First-principles data

trigonal Ga6P2AsSb3 (P3m1) / HSE06 / formation energy from the elements -0.31 eV atom⁻¹
orthorhombic ordered ZnS0.75Se0.25 (Pmm2) / PBEsol / volume 20.0 Å^3/atom
orthorhombic Ca2Mg3InZn4 (C222) / HSE06 / volume 22.9 Å^3/atom
trigonal MgZn2Se3 (P3m1) / r2SCAN+D3(BJ) / computed Eg (direct) 2.111 eV
orthorhombic PbAl2SnO6 (Amm2) / SevenNet-l3i5 (machine-learned potential) / formation energy from the elements -2.04 eV atom⁻¹
CaPtPb2O6 (Cmmm), +4.5% uniaxial strain along [100] / PBEsol / volume 14.4 Å^3/atom
monoclinic LuNbS4 (P2/c) / PET-MAD-S 1.6 (machine-learned potential) / B0 81 GPa
KRbI2BrCl (P1) / PBEsol / formation energy from the elements -1.37 eV atom⁻¹
tetragonal FeGa2Se4 (I-4) / r2SCAN / total magnetic moment per atom 0.57 μ_B/atom
Cs4ClBr3 (Pm-3m) / vdW-DF2 / computed energy band gap 3.90 eV
Ra4AsP3H4 (R3m) / r2SCAN+D3(BJ) (remark: doubtful) / average high-frequency dielectric constant 5.666 / isotropically averaged refractive index n(λ → ∞) 2.380
orthorhombic ordered GaP0.6As0.4 (Imm2), with the lattice vectors of Al5P3As2 / M06-HF / computed Eg (direct) 6.181 eV [lab value: GaP0.6As0.4 (alloy, F-43m): smallest direct gap = 2.16 eV (polycrystal, 1e+17 carriers per cm³, 300 K, electroreflectance)]